First-principles data

Cd7S5Se2 in C2/m | r2SCAN (remark: doubtful: it includes the strain energy of another functional's geometry) | heat of formation -0.70 eV atom⁻¹
SrAgO2 in P4/mmm | mBEEF | heat of formation -1.69 eV atom⁻¹
Al8As3Sb5 in R3m, R3m order with 12% unlike pairs | MACE-MPA-0 (machine-learned potential) | heat of formation -0.25 eV atom⁻¹
SrNiPdAlSi in Pma2 | PBEsol | heat of formation -0.64 eV atom⁻¹
Mn2Pd3Au3 in Pmmm | r2SCAN | heat of formation -0.41 eV atom⁻¹
In<sub>5</sub>N<sub>2</sub>PAs<sub>2</sub> in Imm2 | HSE06 (remark: doubtful: it includes the strain energy of another functional's geometry) | heat of formation -0.05 eV atom⁻¹
wurtzite-stannite Cu<sub>2</sub>MnSiSe<sub>4</sub> | r2SCAN (remark: doubtful: it includes the strain energy of another functional's geometry) | heat of formation -0.51 eV atom⁻¹
K<sub>2</sub>AuGaF<sub>6</sub> in C2/m | optB88-vdW (remark: doubtful: it includes the strain energy of another functional's geometry) | heat of formation -2.45 eV atom⁻¹
Mn<sub>2</sub>CuNiSe<sub>4</sub> in P-42m | WC (remark: doubtful: it includes the strain energy of another functional's geometry) | heat of formation -0.21 eV atom⁻¹
Ru<sub>4</sub>Pd<sub>5</sub> in I4/mmm | r2SCAN | heat of formation 0.15 eV atom⁻¹
NbPtS<sub>4</sub> in P2/m | PBEsol (remark: doubtful: it includes the strain energy of another functional's geometry) | heat of formation -0.68 eV atom⁻¹
Pt<sub>3</sub>AgIn<sub>2</sub> in P4/mmm | PET-OMAD-S (machine-learned potential) | heat of formation -0.28 eV atom⁻¹
Sb<sub>3</sub>Se<sub>3</sub>O in P6<sub>3</sub>/m | MS2 (remark: doubtful: it includes the strain energy of another functional's geometry) | heat of formation -0.40 eV atom⁻¹
rock-salt HgS in Fm-3m | r2SCAN | heat of formation -0.04 eV atom⁻¹; vs experiment: HgS (red, P3121): formation enthalpy = -13.9 kcal/mol, or -0.3014 eV/atom (298 K)
Cu<sub>2</sub>ZnSnS<sub>2</sub>Se<sub>2</sub> in C2 | LDA (remark: doubtful: it includes the strain energy of another functional's geometry) | heat of formation -0.45 eV atom⁻¹
Ca3Mg2Ge4 in C2/m | PBEsol | heat of formation -0.53 eV atom⁻¹
RbYbSe<sub>2</sub> in P6<sub>3</sub>/mmc | PET-OMat-S (machine-learned potential) | heat of formation -1.72 eV atom⁻¹
PbLaZnNbO<sub>6</sub> in R3 | MACE-MPA-0 (machine-learned potential) | heat of formation -2.44 eV atom⁻¹
Lu2Co3NiSi4 in C222 | LDA (remark: doubtful: it includes the strain energy of another functional's geometry) | heat of formation -0.90 eV atom⁻¹
Sc<sub>3</sub>IrRhPb in I4/mmm, I4/mmm configuration, 100% heteroatomic pairs | vdW-DF-cx (remark: doubtful: it includes the strain energy of another functional's geometry) | heat of formation -0.83 eV atom⁻¹
Hf<sub>2</sub>VS<sub>5</sub>Te in P3m1 | MACE-MPA-0 (machine-learned potential) (remark: doubtful: it includes the strain energy of another functional's geometry) | heat of formation -1.12 eV atom⁻¹
LaRuGeSi in P2<sub>1</sub>/m | HSE06 | heat of formation -0.98 eV atom⁻¹
Ir5Ni in P4/mmm | RPA@r2SCAN | heat of formation 0.00 eV atom⁻¹
gallium(II) selenide in Fm-3m | PBEsol | heat of formation -0.39 eV atom⁻¹; vs experiment: GaSe (phase not stated): formation enthalpy = -146.4 kJ/mol (298 K)